r2SCAN run on NbSi3C4 in P3m1 finished: lattice constant a = 3.133 Å, lattice constant c = 10.62 Å